Calculated properties

Compound  Symmetry  System  Functional  Remark  Result
a-InGaZnO4 (low density, 5.53 g/cc)  -  Zn atom (bonded to 4 O at 1.92 to 2.03 Å) (the higher in coupling of 2 such), pristine structure from quench run 2  LAK on r²SCAN geometries  such values missed their lab check; a learned potential made the glass; the sign means little, as η is near 1  quadrupole coupling C_Q of ⁶⁷Zn 22.8 MHz
aqueous cleavage of the Ga-O bond of Ga(OH)2(H2O)-OIn(OH)2(H2O) (a cluster model of an oxide of In, Ga, Zn or Sn, such as IGZO or ITO) by HF2⁻  -  3 additional explicit water molecules, 1 M etchant, pathway in which the metal first binds the incoming group  ωB97M-V/SMD//B3LYP-D4  this method missed its lab check; rough, as its top isn't a saddle; the metal has fewer neighbors than in many solids, so may react far more easily than its film; the metal may hold too few waters; ωB97M-V's barriers on metals are below measured ones; forms with a further bridge, which can be much lower, were left out  Gibbs energy barrier at 25 °C (largest rise from the reactants or any minimum reached first) 20.1 kJ/mol; log10 of the Eyring rate per bond in s⁻¹ (25 °C, 1 mol/L of etchant) 9.3
C_Si at the Σ3 (112)[1-10] STGB in fluorite-structured CoSi2  -  area per solute atom of 1.04 nm²  r2SCAN  not checked against measurements  segregation energy from a substitutional site in bulk CoSi2 (negative if bound) (most stable site) -0.88 eV
tBuNH2 adsorbed on bare Ge(100), with buckled dimers (p(2×2))  -  associative (non-dissociative) adsorption at 0.78 nm⁻²  ωB97M-V//r²SCAN+rVV10  the same calculation in r2SCAN+rVV10 missed its lab check  adsorption energy (negative if bound) -1.68 eV
elementary step Si2H6* → SiH3SiH2* + H* on Cl-covered Mo(110) with 5.3 preadsorbed Cl atoms per nm²  -  1.12 nm² of surface per periodic cell  r²SCAN+rVV10//rev-vdW-DF2  the same calculation in rev-vdW-DF2 missed its lab check on clean surfaces' barriers; the top lies below the separated reactants or products  energy of the transition state relative to the gas-phase reactant -3.03 eV
Cl-passivated Si(001)-2×1  -  reaction GeCl2(g) + Cl* → GeCl3* (insertion in a surface bond) at a surface Ge atom next to Si, calculated in a cell of 2.36 square nanometers  HSE06-D3(BJ)//r²SCAN+rVV10 with a ωB97M-V cluster correction  not checked against measurements  adsorption energy before reaction (negative if bound) -0.42 eV; reaction energy (from the separated reactants to the product) -0.65 eV
MeNH2 adsorbed on hydroxylated monoclinic ZrO2(-111), with 4.5 bridging OH per nm²  -  associative (non-dissociative) adsorption at 0.75 nm⁻²  r²SCAN+rVV10  a bond of the surface opens  shortest bond from adsorbate N to surface Zr 2.37 Å; shortest hydrogen bond (N-H···O, from the adsorbate's H to the acceptor) 1.87 Å; largest change in N-H bond length on adsorption 0.020 Å; largest change in C-H bond length on adsorption -0.010 Å; largest change in C-N bond length on adsorption 0.008 Å
Nb5B6  Cmmm, no. 65  geometry optimized at the r²SCAN level, axis convention a < c < b  PBEsol  -  ballistic conductance per area (across the (111) plane) 0.589 ×10¹⁵ S/m²
titanium nitride  Fm-3m, no. 225  isolated [100] nanowire with a diameter of 0.96 nm, made, Ti16N16 per period, 32 atoms in total  PBEsol on rescaled r²SCAN geometries  this method missed its lab check on elements' work functions  work function 2.88 eV
Mo2N  I41/amd  randomly placed H atoms on N sites, 12.0 per 100 lattice sites, or 36% of the N sites  PBEsol  the perfect host distorts too; even the perfect host changes shape in PBEsol, so it may not keep this structure  density 9.72 g/cm³; volume change from the perfect crystal with as many sites (uncertain by 0.5 points or more) -3.6 %
(0001) face of beta-Si3N4 carrying 6.0 NH2 sites and 6.0 NH sites per nm²  -  band of the symmetric N-H stretch of NH2 bonded to Si (2 modes per cell) at the reacting site after the step N-MoF5* + NH3 → N-MoF4(NH2)* + HF (earlier: MoF6 binds at N-H and loses F as HF; one surface proton had also moved), cell covering 1.5 square nanometres  PBEsol  not checked against measurements; the product may have lower forms; rough, from few k-points  infrared intensity (per cell, summed over both in-plane directions) 220 km/mol
SiO2/Si(001)  -  Si atom (bonded to 3 O at 1.60 to 1.61 Å and 1 Cl at 2.02 Å; bonded to the added Cl; 3.8 Å into the amorphous SiO2 from the interface) at an O dangling bond (backed by one Si) with Cl in place of the O (charge 0; 4.0 Å into the amorphous SiO2 from the interface) in a stack  r²SCAN ΔSCF on HSE06 geometries  atoms' shifts narrowly missed their lab check; one small model of the interface; the frozen core made Si's shifts 12% too large in test molecules  core-level Si 2p binding-energy shift (relative to the same atom without the defect) 0.37 eV